| crystal | case | method | remark | result |
|---|---|---|---|---|
| dissociation of adsorbed SiCl into adsorbed Cl and Si on the Co/Si-terminated CoSi<sub>2</sub>(110) surface | - | RPBE//rev-vdW-DF2 | not checked against measurements | surface reaction energy ΔE, each adsorbate in its own cell 0.60 eV |
| H–I bond scission in adsorbed HI to give adatoms on bromine-precovered Mo(110) (6.2 Br atoms/nm²) | supercell area of 1.12 nm² | r2SCAN+rVV10//rev-vdW-DF2 | not checked against measurements | surface reaction energy ΔE, each adsorbate in its own cell -2.43 eV |
| the reaction H2O* → OH* + H* on Ru(10-15) precovered with 1.2 dmpd per nm² | 1.69 nm² cell, dmpd: 2,4-dimethylpentadienyl | r2SCAN+rVV10//rev-vdW-DF2 | not checked against measurements | surface reaction energy ΔE, each adsorbate in its own cell -0.82 eV |
| otherwise clean InAs(110) | reaction C2H5* → H* + C2H4(g) (β-hydride elimination; the group's β H atom goes to a surface As atom that is three or more bonds from its site) at two bonded surface atoms (In-C2H5 and bare As), 1.57 nm² cell | HSE06-D3(BJ)//r2SCAN+rVV10 | not checked against measurements; its electronic state is in doubt; the initial surface has a lower form | energy change of reaction, final state = separated products 0.80 eV; reaction energy with products still adsorbed 0.22 eV |
| *Al(CH<sub>3</sub>)<sub>3</sub> decomposition to *Al(CH<sub>3</sub>)<sub>2</sub> + *CH<sub>3</sub> over the Al-terminated (110) facet of Al<sub>3</sub>Ta already covered by 17.9 Ta adatoms per nm² | supercell area of 1.4 nm² | optB88-vdW//rev-vdW-DF2 | this method puts whole depositions too far uphill; an adsorbed state may be short-lived; it may split as it lands | surface reaction energy ΔE, each adsorbate in its own cell -0.77 eV |
| Si(111), with one H on each top Si atom | etch step (*Si)GeF3 → *SiF + GeF2(g) (GeF2 leaving), 1.15 nm² cell | HSE06-D3(BJ)//r2SCAN+rVV10 with a ωB97M-V cluster correction | r2SCAN+rVV10 missed its lab check on desorption | reaction energy E<sub>rxn</sub> with the separated products as the final state 0.26 eV |
| otherwise clean Ge(001)-2×1 | reaction SH* → S* + H* (decomposition of an adsorbed fragment; the group's H moves to a surface Ge atom that is bonded to its site, and its S atom bonds to a surface Ge atom that is two bonds from its site) at neighbouring atoms of two dimers in one row (Ge-SH and Ge-H), 2.56 nm² cell | r2SCAN+rVV10 | not checked against measurements | ΔE to the best-site product found -0.18 eV |
| loss of one H atom from adsorbed CH<sub>3</sub>CH<sub>2</sub>CHCH<sub>2</sub> to the Rh(100) surface, leaving CH<sub>3</sub>CHCHCH<sub>2</sub>* and H* | - | r2SCAN+rVV10//rev-vdW-DF2 | not checked against measurements | surface reaction energy ΔE, each adsorbate in its own cell -0.61 eV |
| the reaction HCN* → CH* + N* on Al/Cu-terminated η2-CuAl(001) (axes b < c < a) | - | RPBE//rev-vdW-DF2 | not checked against measurements | surface reaction energy ΔE, each adsorbate in its own cell 0.15 eV |
| bare (110) facet of IrO<sub>2</sub> | etch step *OH + *OH → *O + H2O(g) (H2O forming from OH and a neighbouring OH; once the site has reacted with 2 HCl), 1.20 nm² supercell | r2SCAN+rVV10 | not checked against measurements; a structure isn't fully relaxed; the initial surface may have a lower form | reaction energy with the separated products as the final state 3.84 eV |
| *NH<sub>3</sub> → *NH<sub>2</sub> + *H on NiAl(100) (Al-terminated) | - | rev-vdW-DF2 | not checked against measurements | surface reaction energy ΔE, each adsorbate in its own cell -0.99 eV |
| dissociation of adsorbed AlCl<sub>2</sub> into AlCl* and Cl* on Al-terminated ZrAl<sub>3</sub>(110) (D0₂₃ structure) | - | RPBE//rev-vdW-DF2 | this method puts whole depositions too far uphill | surface reaction energy ΔE, each adsorbate in its own cell 0.02 eV |
| the reaction Al(Me-amd)(CH3)* → Al(Me-amd)* + CH3* on Al-terminated Ni2Al3(10-11) | Me-amd: N,N'-dimethylacetamidinate | rev-vdW-DF2 | this method puts whole depositions too far uphill | surface reaction energy ΔE, each adsorbate in its own cell 0.25 eV |
| Si<sub>40</sub>O<sub>40</sub>N<sub>18</sub>C<sub>10</sub>H<sub>14</sub> model of amorphous SiOCN with 11 at.% hydrogen | reaction Si-O + H2S → Si-SH + H-O of one molecule with one Si-O bond, minimum over the sampled bonds of this type | r2SCAN on r2SCAN+rVV10 geometries | the same calculation in r2SCAN+rVV10 missed its lab check on reaction energies; the glass is a bond-switching model | product-state energy with the free molecule plus empty glass as the zero of energy (negative = more stable) 0.11 eV |
| loss of one H atom from adsorbed BHF to the Ir(100) surface, leaving BF* and H* | - | optB88-vdW//rev-vdW-DF2 | not checked against measurements | surface reaction energy ΔE, each adsorbate in its own cell -1.57 eV |
| Al(C<sub>2</sub>H<sub>5</sub>)<sub>3</sub>* + CuI* → Al(C<sub>2</sub>H<sub>5</sub>)<sub>3</sub>I* + Cu* on Al/Cu-terminated θ-CuAl<sub>2</sub>(101) | - | r2SCAN+rVV10//rev-vdW-DF2 | this method puts whole depositions too far uphill | surface reaction energy ΔE, each adsorbate in its own cell 0.49 eV |
| reaction SiC(CH3)(NCH3)2* → Me-amd* + Si* on Ni/Si-terminated NiSi(010) (axes b < a < c) | Me-amd: N,N'-dimethylacetamidinate | rev-vdW-DF2 | not checked against measurements; the surface itself rearranges; a pose that displaces a surface atom is lower | surface reaction energy ΔE, each adsorbate in its own cell -1.08 eV |
| CCHCHCHCCHCHC* dissociation into CHCHCCHCHCHC* and C* on Pt(111) | - | rev-vdW-DF2 | not checked against measurements | surface reaction energy ΔE, each adsorbate in its own cell -0.12 eV |
| hydroxylated monoclinic HfO2(001), with 7.6 bridging OH per nm² | reaction O-H* + O-GaMe2* → (O)2GaMe* + CH4 (later ligand exchange; following O-H* + GaMe3 → O-GaMe2* + CH4; the grafted Ga is bonded to two O of the surface), 1.06 nm² cell | rev-vdW-DF2//r2SCAN+rVV10 | not checked against measurements | reaction energy, separated-product limit, at the best site found -0.36 eV |
| amorphous GeS2 | reaction Ge-S + HBr → Ge-Br + H-S of one molecule with one Ge-S bond, at one 2.21 Å bond picked for a low transition state, with the attacked Ge bonded to 4 S, and the leaving S to 2 Ge at an angle of 99° to the bond | r2SCAN on r2SCAN+rVV10 geometries | the same calculation in r2SCAN+rVV10 missed its lab check on reaction energies; a learned potential made the glass; the attacked bond doesn't fully break | product-state energy with the free molecule plus empty glass as the zero of energy (negative = more stable) 0.09 eV |
| the reaction SiH3CH3* → CH3* + SiH3* on Si-terminated tetragonal MoSi2(112) precovered with 12.1 O per nm² | 1.24 nm² cell | r2SCAN+rVV10//rev-vdW-DF2 | not checked against measurements; the surface itself rearranges; the layer rearranges into a higher form than its reference, and a lower one may exist; the layer has a lower arrangement that the search missed; may include a further rebuilding of the surface | surface reaction energy ΔE, each adsorbate in its own cell -0.92 eV |
| amorphous TiSi2O6 | reaction Si-O + NH3 → Si-NH2 + H-O of one molecule with one Si-O bond, at one 1.64 Å bond picked for a low transition state, with the attacked Si bonded to 4 O, and the leaving O to 1 Si and 1 Ti at an angle of 140° to the bond | PBE0-D3(BJ) on r2SCAN+rVV10 geometries | the same calculation in r2SCAN+rVV10 missed its lab check on reaction energies; a learned potential made the glass; the search is unsure in glasses with a metal | product-state energy with the free molecule plus empty glass as the zero of energy (negative = more stable) -0.78 eV |
| silicon-rich hydrogenated amorphous silicon nitride (SiN:H) with 13% H (modelled as Si52N56H16) | reaction Si-H + NH3 → Si-NH2 + H2 of one molecule with one Si-H bond, at one 1.49 Å bond picked for a low transition state, with the attacked Si bonded to 2 H and 2 N, and the leaving H to 1 Si | r2SCAN on r2SCAN+rVV10 geometries | the same calculation in r2SCAN+rVV10 missed its lab check on reaction energies; the glass is a bond-switching model | ΔE<sub>rxn</sub> (vs. free molecule + empty glass, by-product removed to the gas phase, negative = favourable) -0.56 eV |
| amorphous Nb2O5 | reaction Nb-O + CH3OH → Nb-OCH3 + H-O of one molecule with one Nb-O bond, at one 1.8 Å bond picked for a low product, with the attacked Nb bonded to 5 O, and the leaving O to 2 Nb at an angle of 142° to the bond | r2SCAN on r2SCAN+rVV10 geometries | the same calculation in r2SCAN+rVV10 missed its lab check on reaction energies; a learned potential made the glass; other bonds change too; the search is unsure in glasses with a metal; the attacked bond doesn't fully break | product-state energy with the free molecule plus empty glass as the zero of energy (negative = more stable) -0.35 eV |